First-principles data

compound  symmetry  system  theory  weighted surface energy of the Wulff shape [J/m^2]  largest {hkl} Wulff area fraction [%]  degree of flatness of the equilibrium particle shape  crystal elongation from the Wulff construction  sphericity of the Wulff shape  formation energy of a 5 nm nanoparticle [eV/atom]
KRu₂P₂  I4/mmm  face: (0 0 1)  r2SCAN  0.82  51  3.39  1  0.75  -0.573
RbY3Te8  P21/c  -  r2SCAN+rVV10  0.41  42  1.82  1  0.87  -1.157